DFT results

With RPBE//r²SCAN+rVV10, we obtain for the reaction O-SiMe2(NMe2)* + H2O → O-SiMe(NMe2)(OH)* + CH4 (co-reactant's ligand exchange; following O-H* + SiMe2(NMe2)2 → O-SiMe2(NMe2)* + HNMe2; the grafted Si is bonded to one O of the surface) on α-cristobalite SiO2(101) with single silanols (one OH per surface Si) at 4.9 per nm² (1.63 nm² surface cell) (remark: r2SCAN+rVV10 missed its lab check on barriers; a higher saddle may lie on the way) an activation barrier (from the adsorbed state) of 2.40 eV, a transition-state energy (relative to the separated reactants) of 2.04 eV and a reverse barrier (from the adsorbed products) of 3.17 eV.

Calculations on the reaction O-H* + hexyne → O-(hexyne·H)* (hexyne = 3-hexyne) on W native oxide, modeled as a-WO3 with 4.1 OH/nm² (1.46 nm² supercell) with HSE06-D3(BJ)//r²SCAN+rVV10 (remark: r2SCAN+rVV10 missed its lab check on barriers; one patch of a glass that a learned potential made) yield an activation barrier (from the adsorbed state) of 0.94 eV and a transition-state energy (relative to the separated reactants) of 0.10 eV.

Calculations on the etch step CF3I(g) → CF3 (on 1 O) + I (on 2 Hf) (CF3I breaking its C-I bond) on clean m-HfO2(001) (1.06 nm² surface cell) with ωB97M-V//r²SCAN+rVV10 (remark: not checked against measurements; the surface is metastable, as it has a lower form) yield an activation barrier (from the adsorbed state) of 2.02 eV, a transition-state energy (relative to the separated reactants) of 1.27 eV, a reverse barrier of 4.58 eV and an overall barrier (largest rise from any state to a later one) of 2.02 eV.

With HSE06-D3(BJ)//r²SCAN+rVV10, we obtain for the reaction SiH3Cl(g) → SiH2Cl* + H* (dissociative adsorption) at the two atoms of one dimer (bare Ge and bare Ge) on Ge(001)-(2×1):H surface, apart from the reacting sites (2.56 nm² surface cell) (remark: r2SCAN+rVV10 missed its lab check on barriers) an activation barrier (from the adsorbed state) of 0.45 eV, a transition-state energy (relative to the separated reactants) of -0.05 eV, a reverse barrier of 1.82 eV and an overall barrier (largest rise from any state to a later one) of 0.45 eV.

With r²SCAN+rVV10, we obtain for the reaction MgCp2 → Mg(C5H5)* + C5H5* (dissociative adsorption) on bare p(2×2) reconstruction of Si(100), dimers buckled (1.18 nm² surface cell) (remark: this method missed its lab check on barriers) an activation barrier (from an intermediate) of 0.69 eV, a transition-state energy (relative to the separated reactants) of -1.05 eV and a reverse barrier (from an intermediate) of 0.66 eV.

Calculations on the reaction O-H* + Mo(MeCp)(CO)2(NO) → O-Mo(CO)2(NO)* + MeCpH (Mo(MeCp)(CO)2(NO) = dicarbonyl(methylcyclopentadienyl)(nitrosyl)molybdenum) on Cu2O(100) model of the Cu native oxide, with 5.6 bridging OH sites per nm² (1.43 nm² supercell) with HSE06-D3(BJ)//r²SCAN+rVV10 (remark: r2SCAN+rVV10 missed its lab check on barriers) yield an activation barrier (from the adsorbed state) of 1.40 eV and a transition-state energy (relative to the separated reactants) of 0.37 eV.

With r²SCAN+rVV10, we obtain for the reaction [C4H9O3P]H* + MoO2Cl2 → [C4H9O3P]MoOCl2(OH)* at a full inhibitor layer of butylphosphonic acid (bound by BuPO3H2 → PC4H10O3* + ½ H2; 5.9 per nm²) on bare Mo(110) (1.54 nm² cell) (remark: not checked against measurements; a higher saddle may lie on the way; the adsorbed precursor is ionized, so this holds only at about one per cell) an activation barrier (from the adsorbed state) of 2.60 eV.

Calculations on the etch step *Cu + *Br → CuBr(g) (the Cu is an adatom, and takes Br from the terrace) on Cu(111) with its terrace covered by 1.1 Br per nm² (0.88 nm² surface cell) with r²SCAN+rVV10 (remark: not checked against measurements) yield an activation barrier of 0.11 eV, a reverse barrier (from the adsorbed products) of 0.04 eV and an overall barrier (largest rise from any state to a later one, desorption included) of 2.92 eV.

Calculations on the reaction O-H* + WF6 → O-WF5* + HF (first ligand exchange) on hydroxylated monoclinic ZrO2(-111), with 4.5 bridging OH per nm² (1.33 nm² supercell) with RPBE//r²SCAN+rVV10 (remark: r2SCAN+rVV10 missed its lab check on barriers; other bonds change too) yield an activation barrier (from the start of the path) of 0.78 eV, a transition-state energy (relative to the separated reactants) of 0.22 eV and a reverse barrier (from the adsorbed products) of 1.31 eV.

Calculations on the ligand transfer O* + Hacnac → O-H* + acnac* (acnac = 4-iminopent-2-en-2-olate), which hands acnac to a top Zn atom (originally bonded to 3 O) on unmodified (10-10) surface of B4-type (wurtzite) ZnO (1.34 nm² surface cell) with RPBE//r²SCAN+rVV10 (remark: not checked against measurements) yield an activation barrier (from the adsorbed state) of 0.35 eV, a transition-state energy (relative to the separated reactants) of -0.09 eV and a reverse barrier of 0.07 eV.

Calculations on the reaction N-Ti(NMe2)3* + NH3 → N-Ti(NH2)(NMe2)2* + HNMe2 (co-reactant's ligand exchange; following N-H* + Ti(NMe2)4 → N-Ti(NMe2)3* + HNMe2; the grafted Ti is bonded to one NH of the surface) on β-Si3N4(0001) surface with 6.0 NH2/nm² and 6.0 NH/nm² (1.50 nm² surface cell) with RPBE//r²SCAN+rVV10 (remark: r2SCAN+rVV10 missed its lab check on barriers) yield an activation barrier (from the adsorbed state) of 0.78 eV, a transition-state energy (relative to the separated reactants) of 1.01 eV and a reverse barrier (from the adsorbed products) of 0.27 eV.

With rev-vdW-DF2//r²SCAN+rVV10, we obtain for the reaction [C2H3O2]* + Ru(EtCp)(dmpd) → dmpd* + [C2H3O2]Ru(EtCp)* (Ru(EtCp)(dmpd) = (2,4-dimethylpentadienyl)(ethylcyclopentadienyl)ruthenium) at a full inhibitor layer of acetic acid (bound by AcOH → C2H3O2* + ½ H2; 5.6 per nm²) on TiN(100) (clean surface) (1.78 nm² supercell) (remark: not checked against measurements; from a constrained structure, not a true saddle; its electronic state is in doubt) an activation barrier (from the adsorbed state) of 5.84 eV.

With HSE06-D3(BJ)//r²SCAN+rVV10, we obtain for the reaction Si(nPr)(OMe)3 → Si(nPr)(OMe)2* + OMe* (Si(nPr)(OMe)3 = trimethoxy(propyl)silane) on OH-terminated amorphous TiO2 (4.1 OH nm⁻²) (1.46 nm² supercell) (remark: r2SCAN+rVV10 missed its lab check on barriers; one patch of a glass that a learned potential made) an activation barrier (from the adsorbed state) of 0.34 eV and a transition-state energy (relative to the separated reactants) of -1.15 eV.

Calculations on the reaction O-H* + SiPh(OMe)3 → O-SiPh(OMe)2* + MeOH (SiPh(OMe)3 = trimethoxy(phenyl)silane) on OH-terminated amorphous Al2O3 (7.2 OH nm⁻²) (2.22 nm² supercell) with optB88-vdW//r²SCAN+rVV10 (remark: r2SCAN+rVV10 missed its lab check on barriers; a higher saddle may lie on the way; a lower path may exist; an unconfirmed saddle; one patch of a glass that a learned potential made; the saddle may be that of another motion; the slab has a lower form) yield an activation barrier (from the adsorbed state) of 0.40 eV and a transition-state energy (relative to the separated reactants) of -1.43 eV.

With rev-vdW-DF2//r²SCAN+rVV10, we obtain for the etch step *Al + *Cl → AlCl(g) (the Al is an adatom, and takes Cl from the terrace) on RuAl(110) with 1.0 Cl per nm² on its terrace (1.00 nm² cell) (remark: not checked against measurements; its electronic state is in doubt; r2SCAN+rVV10's magnetism here may be an artefact) an activation barrier of 0.42 eV, a reverse barrier (from the adsorbed products) of 0.65 eV and an overall barrier (largest rise from any state to a later one, desorption included) of 2.99 eV.

With r²SCAN+rVV10, we obtain for the reaction Cl* + H* → HCl(g) (recombinative desorption) at the two atoms of one dimer (Ge-Cl and Ge-H) on otherwise H-covered Ge0.875Sn0.125(001)-2×1, strained to the lattice of Ge (−1.9%) (2.56 nm² cell) (remark: this method missed its lab check on barriers; one random arrangement of the alloy) an activation barrier of 1.75 eV, a reverse barrier (from the adsorbed products) of 0.01 eV and an overall barrier (largest rise from any state to a later one, desorption included) of 1.96 eV.